First-principles data

ZrO2:Ti (37.5 cat%) in the monoclinic P21/c phase (zero external stress, random alloy modelled by one Zr20Ti12O64 SQS) was studied in DFT (r2SCAN) (remark: not checked against measurements), where its one third of the trace of the optical dielectric tensor equals 5.42.
Within r2SCAN+rVV10, monoclinic (P21/c) HfO2 with Sc on 3.12% of the cation sites and H on 1.56% of the anion sites (stress-free, one quasi-random Hf31ScO63H cell) (remark: not checked against measurements) is found to have a one third of the trace of the optical dielectric tensor of 4.58.
monoclinic Hf0.5Zr0.5O2 of space group P21/c doped with Y (12.5% of cation sites) and Ti (6.25% of cation sites), compensated by vacancies on 3.12% of O sites (zero external stress, random alloy modelled by one Hf13Zr13Y4Ti2O62 SQS) was studied in DFT (PBEsol) (remark: not checked against measurements), where its one third of the trace of the optical dielectric tensor equals 5.04.
t-phase HfO2 (P42/nmc) with 3.12% Ca (cation-site basis) and 1.56% compensating O vacancies (O-site basis) (in-plane cell vectors of the polar phase's (111) plane scaled by -2% biaxial strain, own orientation of lowest energy, one special quasi-random Hf31CaO63 cell) was studied in DFT (r2SCAN) (remark: not checked against measurements; the tetragonal cell is distorted, and is tetragonal only on average), where its one third of the trace of the optical dielectric tensor equals 4.54.
monoclinic Hf0.5Zr0.5O2, space group P21/c, with Gd on 12.5% and Ta on 12.5% of cation sites (zero external stress, random alloy modelled by one Hf12Zr12Gd4Ta4O64 SQS) was studied in hybrid DFT (HSE06) (remark: not checked against measurements), where its one third of the trace of the optical dielectric tensor equals 4.42.
monoclinic Hf0.5Zr0.5O2 of space group P21/c doped with Y (3.12% of cation sites) and Gd (3.12% of cation sites), compensated by vacancies on 1.56% of O sites (zero external stress, random alloy modelled by one Hf15Zr15YGdO63 SQS) was studied in DFT (r2SCAN) (remark: not checked against measurements), where its one third of the trace of the optical dielectric tensor equals 4.62.
Within DFT (PBEsol), Hf0.5Zr0.5O2 with the monoclinic P21/c structure, Fe acceptors on 18.8% of the cation sublattice, O-site vacancies (4.69%) providing charge compensation (zero external stress, random alloy modelled by one Hf13Zr13Fe6O61 SQS) (remark: not checked against measurements; the gap is narrow, which makes responses unsure; an electronic state is unsure) is found to have a one third of the trace of the optical dielectric tensor of 5.55.
Within hybrid DFT (HSE06), Pca21 Y:HfO2 (6.25% Y on the cation sublattice, 1.56% compensating V_O on the O sublattice, dopants filling adjacent (001) cation planes in sequence) (σ = 0, Hf30Y2O63 supercell) (remark: not checked against measurements) is found to have a one third of the trace of the optical dielectric tensor of 4.36.
polar orthorhombic ZrO2 (space group Pca2_1) with 3.12% of the cations replaced by Ga and 3.12% by Ta (zero external stress, random alloy modelled by one Zr30GaTaO64 SQS) was studied in DFT (r2SCAN) (remark: not checked against measurements), where its one third of the trace of the optical dielectric tensor equals 5.03.
Within r2SCAN+rVV10, tetragonal (P42/nmc) ZrO2 with Y on 6.25% of the cation sites and Nb on 6.25% of the cation sites (clamped to the polar phase's (001) plane at 0% biaxial strain, in its own lowest orientation, one quasi-random Zr28Y2Nb2O64 cell) (remark: not checked against measurements) is found to have a one third of the trace of the optical dielectric tensor of 5.08.
polar orthorhombic (Pca21) ZrO2 with La on 3.12% of the cation sites, Y on 3.12% of the cation sites and compensating vacancies on 1.56% of the O sites (stress-free, one quasi-random Zr30LaYO63 cell) was studied in r2SCAN+rVV10 (remark: not checked against measurements), where its one third of the trace of the optical dielectric tensor equals 5.00.
(Sc, Ta)-codoped t-ZrO2 (P42/nmc) with dopants on 6.25% and 6.25% of cation sites, respectively (zero external stress, random alloy modelled by one Zr28Sc2Ta2O64 SQS) was studied in DFT (r2SCAN) (remark: not checked against measurements), where its one third of the trace of the optical dielectric tensor equals 5.08.